Calculated properties

According to PBE0-D3(BJ)//ωB97X-D3(BJ), the gas-phase dissociative ionization e⁻ + ZrCl4(NMe3) → ZrCl4⁺ + NMe3 + 2 e⁻ (remark: not checked against measurements) has a 0 K thermochemical limit for the reaction of 12.10 eV. According to B2GP-PLYP-D3(BJ)//ωB97X-D3(BJ), the gas-phase dissociative electron attachment e⁻ + pyrrolidine → NC4H8⁻ + H (remark: not checked against measurements) has a 0 K thermochemical limit for the reaction of 3.23 eV. According to PBE0-D3(BJ)//ωB97X-D3(BJ), dissociative ionization of gas-phase VI$_{2}$ by electron impact to give VI⁺ + I + 2e⁻ (remark: not checked against measurements; includes a large, rough spin-orbit shift) has a 0 K thermochemical limit for the reaction of 10.55 eV. According to B2GP-PLYP-D3(BJ)//ωB97X-D3(BJ), the gas-phase dissociative ionization e⁻ + CH2I2 → CHI2⁺ + H + 2 e⁻ (remark: this method's mean absolute error is over its lab check's limit) has a 0 K thermochemical limit for the reaction of 11.70 eV. According to CCSD(T)//ωB97X-D3(BJ), the gas-phase dissociative ionization e⁻ + GaH2(NMe3) → GaH2 + NMe3⁺ + 2 e⁻ (remark: not checked against measurements) has a 0 K thermochemical limit for the reaction of 8.83 eV. At the CCSD(T)//ωB97X-D3(BJ) level, dissociative electron attachment to gas-phase MoI$_{2}$ yielding I⁻ and MoI (remark: not checked against measurements) shows a 0 K thermochemical limit for the reaction of -0.40 eV. According to r²SCAN-D4//ωB97X-D3(BJ), the gas-phase ion-pair formation e⁻ + MoCl2(NCMe) → MoCl2⁻ + MeCN⁺ + e⁻ (NCMe: acetonitrile) (remark: not checked against measurements) has a 0 K thermochemical limit for the reaction of 11.26 eV. According to PBE0-D3(BJ)//ωB97X-D3(BJ), the gas-phase dissociative electron attachment e⁻ + nHexNH2 → NH2CH2CH2CH2CH2⁻ + C2H5 (parent molecule: hexylamine) (remark: not checked against measurements) has a 0 K thermochemical limit for the reaction of 3.47 eV. At the PBE0-D3(BJ)//ωB97X-D3(BJ) level, the gas-phase ion-pair formation e⁻ + TaCl4(SMe) → TaCl4⁺ + SMe⁻ + e⁻ (remark: not checked against measurements) shows a 0 K thermochemical limit for the reaction of 8.18 eV. At the PBE0-D3(BJ)//ωB97X-D3(BJ) level, dissociative electron ionisation of an isolated WH$_{2}$Cl$_{4}$ molecule giving neutral WHCl$_{4}$, H⁺ and 2 outgoing electrons (remark: not checked against measurements) shows a 0 K thermochemical limit for the reaction of 15.55 eV. According to r²SCAN-D4//ωB97X-D3(BJ), the gas-phase dissociative ionization e⁻ + Ru(cod)(CO)3 → Ru(CO)3⁺ + cod + 2 e⁻ (cod: 1,5-cyclooctadiene) (remark: not checked against measurements) has a 0 K thermochemical limit for the reaction of 10.21 eV. According to PBE0-D3(BJ)//ωB97X-D3(BJ), the gas-phase ion-pair formation e⁻ + SiMe2(nBu) → SiMe(nBu)⁺ + CH3⁻ + e⁻ (remark: not checked against measurements) has a 0 K thermochemical limit for the reaction of 9.78 eV. At the CCSD(T)//ωB97X-D3(BJ) level, the dissociative attachment process e + BrCN → Br + CN⁻ in the gas phase (parent molecule: cyanogen bromide) (remark: not checked against measurements) shows a 0 K thermochemical limit for the reaction of -0.15 eV. According to r²SCAN-D4//ωB97X-D3(BJ), the gas-phase dissociative ionization e⁻ + GeH → Ge⁺ + H + 2 e⁻ (remark: not checked against measurements) has a 0 K thermochemical limit for the reaction of 10.76 eV. According to PBE0-D3(BJ)//ωB97X-D3(BJ), electron-impact polar dissociation of Si(CF$_{3}$) gas to CF$_{3}$⁻ + Si⁺ (remark: not checked against measurements) has a 0 K thermochemical limit for the reaction of 9.42 eV. At the ωB97M-V//ωB97X-D3(BJ) level, the gas-phase ion-pair formation e⁻ + WO(OMe) → W(OMe)⁺ + O⁻ + e⁻ (remark: not checked against measurements) shows a 0 K thermochemical limit for the reaction of 13.19 eV.